First-principles data

PBEsol run on LiHTe in Pmc21, no. 26 finished: lattice constant a = 6.773 Å, unit-cell parameter b = 4.447 Å, unit cell dimension c = 8.890 Å
r2SCAN run on ZrCoGe in P4/nmm, (001) surface, 12.8 Å film finished: avg. NN distance r_NN = 2.519 Å, vertical distance between the film's topmost and bottommost nuclei = 10.18 Å, minimum interatomic distance = 2.418 Å
HSE06 run on Y3Au2Zn in P4/mmm, no. 123 finished: calculated E_g = 0.00 eV
r2SCAN run on Ca2MnI6, sulfur-on-iodine substitution in a sheet, substitution level 1/24 finished: lattice constant a = 7.570 Å, thickness excluding van der Waals radii = 3.633 Å, mean distance between the dopant and its 3 nearest neighbours = 2.596 Å, relative change in area per atom = -1.295 %
r2SCAN run on TaCo2B4 in Immm, no. 71, (001)-oriented surface, 18.5 Å thin film finished: average DOS within approximately ±0.2 eV of the Fermi level = 0.380 states/eV per atom
r2SCAN run on 2H-TaSe2 in P63/mmc, no. 194, carbon-on-selenium substitution, substitution level 1/16 (remark: doubtful: it includes the strain energy of another functional's geometry) finished: substitution energy E_sub = 2.24 eV
PBEsol run on CdHgSeTe in Pmc21 finished: enthalpy of formation = -0.31 eV per atom
HSE06 run on Sr2Zn4InAl3 in P-4m2, neutral Al vacancy (4-fold site), 30-atom cell finished: average DOS within approximately ±0.4 eV of the Fermi level = 0.367 states/eV per atom